DFT results

PBEsol + Landauer transport predicts that the hcp Ru(0001) / C11b MoSi2(110) junction (listed from the bottom up, matched at 3:1 surface cells, strained by up to 1.9%, close-packed rows parallel) (remark: the same calculation in r2SCAN missed its lab check on sharp joins of pure metals; an idealized interface; sensitive to the cell, as the crystal has few channels) has a resistance-area product of 15.3 fΩ m², a 1 − T̄ for electrons incident from the lower Ru (T̄ = mean transmission probability) of 97.0 %, a R̄ for electrons incident from the upper MoSi₂ of 58.7 % and a conductance per area from the Landauer formula of 0.05104 ×10¹⁵ S/m². rev-vdW-DF2 predicts that Ta(CO)₃ adsorbate on Al₃Ta(110), Al-terminated has a net Bader charge of the adsorbate of -0.80 e, a Δφ on adsorption at 1.4 nm² per adsorbate of 0.99 eV and a largest harmonic frequency of the adsorbed species of 1924 cm⁻¹.